| Formula | Symmetry | Theory | Remark | Energy of mixing ΔE_mix (reference states: SrBiCuS2Se and SrBiCuS2Te, both in space group Cmcm) [meV/atom] |
|---|---|---|---|---|
| Sr2Bi2Cu2S4TeSe | Amm2, orthorhombic | r2SCAN-L | doubtful: it includes the strain energy of another functional's geometry | 4.843 |